Calculated properties

BiScO<sub>4</sub> (space group P2/c)
functional: r2SCAN
mean distance from Sc to its 8 nearest neighbours: 2.402 Å